Computed values

PET-MAD-S 1.6 (machine-learned potential) predicts that Na<sub>3</sub>LiNb<sub>4</sub>O<sub>12</sub> in C2, no. 5 (ε<sub>biax</sub> = +0.75% in the (001) plane) has a volume per atom of 13.6 Å³/atom.

DFT (PBE) predicts that SiGe3O8 in Immm (-2% biaxial strain in the (001) plane) has a directional harmonic mean hole mass ⟨1/m<sub>h</sub>*⟩⁻¹ of 1.292 m0, an elastic strain energy of 16.73 meV atom⁻¹ and a mean in-plane stress (negative in compression) of -14.47 GPa.

GLLB-SC predicts that zinc-blende AlAs in F-43m (+1% biaxial strain in the (001) plane, other dimensions held) has a directional harmonic mean hole mass ⟨1/m<sub>h</sub>*⟩⁻¹ of 0.270 m0.

DFT-LDA predicts that phi-AgIn2 in I4/mcm (remark: doubtful: the k-mesh, or the interpolation on it, may be too coarse) has a DOS within ~0.2 eV of E<sub>F</sub> of 0.378 states/eV per atom.

DFT (PBEsol) predicts that PtPdSi<sub>2</sub> in P2<sub>1</sub>/m, no. 11 (ε<sub>biax</sub> = -1% in the (001) plane) has a volume per atom of 14.6 Å³/atom.

rigid-ion Morse (force field) predicts that Mg<sub>4</sub>GeSiO<sub>8</sub> in P3m1, no. 156 has a volume per atom of 11.1 Å³/atom.

PBEsol+D3(BJ) gives PbHgTe2 in P4/mmm (on the lattice of CdHgTe2) (remark: doubtful) a DOS within ~0.2 eV of E<sub>F</sub> of 0.413 states/eV per atom and an average Fermi velocity of 6.251 10⁵ m/s.

DFT (PBEsol) predicts that Ca<sub>2</sub>MgOsO<sub>6</sub> in Fm-3m, no. 225 (at the lattice parameters of Sr<sub>2</sub>MgOsO<sub>6</sub>) has a DOS within ~0.2 eV of E<sub>F</sub> of 0.411 states/eV per atom, a spin polarisation of the electronic states near the Fermi level of 41.85 % and a largest local magnetic moment (spin contribution) of 1.124 μB.